rev-vdW-DF2//r2SCAN+rVV10 run on (110)-oriented silicon in which every top surface atom carries one H atom, etch step (*Si)(*SiH)2SiH + H2O2(g) → (*SiH)2SiH(OH) + *Si(OH) (H2O2 breaking the Si-Si back bond), in-plane cell area of 1.25 nm² (remark: not checked against measurements) finished: ΔE_rxn from isolated reactants to product = -4.16 eV
DFT (r2SCAN) run on MoSi2 (molybdenum disilicide) (space group #139), beryllium diffusing by the vacancy mechanism, replacing silicon, with a silicon-site vacancy as its partner finished: Bader charge on Be at the saddle point = 1.52 e, m_Be at the TS = 0 Bohr magnetons, relaxation volume at the saddle point = -2.8 Å^3, minimum Be-Mo distance at the transition state = 2.38 Å, minimum Be-Si distance at the transition state = 2.46 Å
HSE06 on r2SCAN geometries run on indium gallium oxide (amorphous, 3 In per 1 Ga), O atom (bonded to 4 In; 2.63 Å from the defect) at an O vacancy holding two H (charge +2; as one H on metal and a hydroxyl; the missing O was bonded to 3 In and 1 Ga; nearest metals In at 2.1 Å, Ga at 2.2 Å, In at 2.2 Å, In at 2.5 Å and In at 3.4 Å) (remark: such values missed their lab check; a learned potential made the glass) finished: ¹⁷O NMR quadrupolar coupling parameter C_Q = -3.04 MHz
HSE06 ΔSCF on r2SCAN geometries run on gallium zinc oxide (amorphous, 5 Ga per 1 Zn), O atom (neighbours Ga at 1.81 Å (which has 4 O), Zn at 1.96 Å (4 O), Zn at 2.13 Å (6 O)), defect-free, melt-quenched sample 5 (remark: not checked against measurements; a learned potential made the glass) finished: O 1s core-level shift (CLS) from the mean O binding energy in the pristine film = -0.66 eV
HSE06 + one-dimensional multiphonon theory run on monoclinic HfO2 (space group P21/c), Lu on Hf's site next to Lu on Hf's site, net spin 1 μB at charge +1 and 0 μB at charge 0 (remark: the host also self-traps holes; from an extrapolated curve; near or past the s-wave limit, so it only shows fast capture; such values missed their lab check badly, and real capture can be far faster) finished: direct nonradiative multiphonon hole capture cross section at room temperature, initial charge state 0 = 5.1e-15 cm², direct nonradiative multiphonon hole capture cross section at T = 450 K, initial charge state 0 = 7.2e-15 cm², direct multiphonon hole capture coefficient at room temperature for the defect in charge state 0 = 3.4e-08 cm³/s, local Arrhenius activation energy of the cross-section for capturing a hole at charge 0, near 300 K = 0.02 eV
optB88-vdW//rev-vdW-DF2 run on decomposition of H2O* into OH* and H* over Rh(111) with MeCp preadsorbed at 1.9 × 10¹⁴ cm⁻², A = 1.57 nm² (remark: the same calculation in rev-vdW-DF2 missed its lab check on clean surfaces' barriers) finished: transition-state energy relative to the adsorbed reactant = 0.80 eV, activation energy of the reverse reaction from the separately adsorbed products = 0.84 eV, apparent activation barrier, referenced to the gas-phase reactant = 0.34 eV
hybrid DFT (HSE06) run on HfZrO4 (space group Pc), Mg on Hf's site next to Si on Hf's site, polar orthorhombic phase, Hf and Zr in alternate (001) planes, charge -1, spin 1/2, about C1 symmetry, nucleus: Zr with 7 O at 2.10 to 2.22 Å, 2.15 Å from the atom with the most spin (remark: this charge is never the stable one; the sign means little, as η is near 1) finished: ⁹¹Zr quadrupole coupling constant C_Q = -18.9 MHz, asymmetry parameter η = 0.92
DFT (r2SCAN) run on hexagonal lanthana (space group #164), nitrogen–hafnium complex (N_O–Hf_La), charge 0, at a 4-fold site of O, C3v symmetry, local vibrational mode: the 3rd highest of 3, mostly of atoms other than the defect's N, 2-fold degenerate (remark: its lab check passed, but had no case like this; may lie within the host's longitudinal optical band) finished: harmonic wavenumber ν̃ = 568 cm-1, harmonic wavenumber after ¹⁴N → ¹⁵N isotopic substitution at the defect N atom = 567 cm-1